DFT results

Compound & Space group & Method & E_form [eV/atom] \\
\hline
CoGdSi₃ & Pm3̄m & DFT (r2SCAN) & 0.1 \\